formula, space group, system, theory, remark, result
Cd2Cs2O3, No. 12, -, DFT-r2SCAN, -, average volume per atom 21.5 Å³ per atom
MgBeSn2P4, I-4, -, DFT-HSE06, -, calculated E_gap 1.88 eV
ordered NiGe0.5Si0.5, No. 11, -, RPBE, +0.98 eV on another face, difference in energy of adsorption (H minus S) at the GGA-RPBE level 0.31 eV
CdCa3S4, No. 221, "neutral sulfur monovacancy, under sulfur-rich conditions", DFT-r2SCAN, -, ΔE_f 3.08 eV